Calculated properties

Task: estimate the r2SCAN result for Y16Bi15CoO48 (P1).
Answer: shear modulus 35 GPa and Young's modulus 85 GPa

Task: estimate the PET-MAD, on structures that it relaxed and DFT didn't result for a (010)-oriented N10Sc5Zr4 surface (C2/m, monoclinic) (remark: on (010), O next to Zr, H to N).
Answer: energy of H2O's fragments side by side by a learned potential, which relaxed the structures -1.86 eV

Task: estimate the PBEsol result for Al3TaZr4 (I4/mcm, tetragonal).
Answer: net moment 0.00 μB per atom

Q: What does r2SCAN give for Cu4MnTe4 (I-42m)?
A: The largest atomic moment is 4.02 μB, the magnetisation is 0.20 T, the size of the spin polarisation at Fermi level is 31 % and the lead of parallel spins over the best other order is 31 meV per magnetic atom.

Task: estimate the r2SCAN result for Co2MnNi8 (C2/m, monoclinic).
Answer: volume 10.8 Å³ per atom

Q: What does r2SCAN give for a (121)-oriented IrTa4 surface (I4/m, tetragonal)?
A: The work function is 4.58 eV.

Task: estimate the r²SCAN+rVV10 result for the (11-20) surface of Bi6WO12 (R-3).
Answer: adsorption energy of H2O by the try's functional -0.77 eV

Q: What does r2SCAN give for a (0001)-oriented MgNSc2 surface (P63/mmc, hexagonal)?
A: The surface energy is 1.10 J/m².